Calculated properties

In2S15 in R3 | HSE | formation energy -0.12 eV per atom
Cs4B6Sb11 in F23 | HSE | formation energy -0.23 eV per atom
Sc<sub>2</sub>C (discandium carbide) in P-3m1, #164 | rev-vdW-DF2 | formation energy -0.49 eV per atom
InI<sub>3</sub> (indium(III) iodide) in C2/m, #12 | r²SCAN | formation energy -0.63 eV per atom [experimental value: InI3 (P21/c): formation enthalpy -56.1 kcal/mol (298 K)]
Bi<sub>14</sub>O<sub>14</sub>(TeO<sub>3</sub>)<sub>4</sub>Te<sub>3</sub> in Fmm2, #42 | r2SCAN+rVV10 | formation energy -1.22 eV per atom
InF2 in Fm-3m | r2SCAN+rVV10 | formation energy -2.26 eV per atom
CoMnCr4O8 in F-43m | r2SCAN+U | formation energy -2.23 eV per atom
NaBiCl<sub>4</sub> (sodium tetrachlorobismuthate) in P2<sub>1</sub>/c, #14 | r²SCAN | formation energy -1.45 eV per atom